Simulation summary

With DFT-r2SCAN, we obtain for Ag7Cr8Hf8LiS32 (Fmm2) a bulk modulus K of 79 GPa.

With DFT-r2SCAN, we obtain for N3Sr3W (P63/m) a bulk modulus K of 61 GPa.